When a Pb substitutional on In (PbIn) (site 1 of 2) in CdIn2S2Se2 (space group C2, No. 5) (1-in-10 replacement) is calculated with r2SCAN meta-GGA, the substitution energy is 1.6 eV.

When the (010) surface of TiMoAl2 (space group Imm2) (12.6 Å film) is calculated with optB88-vdW (remark: doubtful: it includes the strain energy of another functional's geometry), the surface energy is 1.9 J/m2.